IrSi deposition on the Si-terminated (011) face of IrSi (indexed with b < a < c) by thermal ALD with successive exposures to Ir(CH₂CHCH₂)(CO)₃ and SiH₃N(CH₃)₂, doses: 10 Pa for 2 s then 100 Pa for 10 s, with 5 s purges by a mean-field microkinetic model on rev-vdW-DF2 (worse than guessing on published processes) (remark: this model missed its lab check; growth from the precursor alone may be false; the model has no sink for the precursor's carbon, so any that stays limits growth; unlimited, CVD-like growth from an endless supply of gas, off the film's composition, with solid C favoured) -> net Ir growth per cycle at 300 °C 8.6 atoms/nm², net Si growth per cycle at 300 °C 14 atoms/nm², net Ir growth per cycle at 400 °C 600 atoms/nm², net Si growth per cycle at 400 °C 1000 atoms/nm²
amorphous HfO2 with 6.7 OH per nm², C atom (bonded to O and 2 C, and to O of the surface) of intact adsorbed hexafluoroacetylacetone (enol), coverage 0.84 per nm² by HSE06 ΔSCF on r2SCAN+rVV10 geometries (remark: its lab check passed, but had no case like this; one small patch, and a learned potential made the glass; at best metastable, as a reacted form is lower; a bond of the surface opens) -> C 1s BE (vs. E_vac of the adsorbate-free surface, one-point calibration to experiment) 293.73 eV
bare copper(111), (cyclopentadienyl)tris(dimethylamido)hafnium adsorbed on a full inhibitor layer of 3-hexyne (bound by hexyne → C6H9* + ½ H2; 2.7 per nm²), less one molecule per cell,, at a gas pressure of 10 Pa, in a 1.48 nm² simulation cell by transition-state theory on r2SCAN+rVV10 (remark: not checked against measurements; with estimated vibrations) -> log10 θeq of the intact molecule at 250 °C, neglecting reactions -6.5
electron-induced dipolar dissociation (DD) of an isolated OsS molecule into Os⁺ and S⁻ by B2GP-PLYP-D3(BJ)//ωB97X-D3(BJ) (remark: not checked against measurements; includes a large, rough spin-orbit shift) -> 0 K thermochemical threshold energy 10.51 eV